Calculated properties

the BCl adsorbate on W(110) was studied in rev-vdW-DF2, where its minimum bond length from adsorbed-species boron to surface tungsten equals 2.21 Å and its r(B–Cl) within the adsorbate equals 1.77 Å.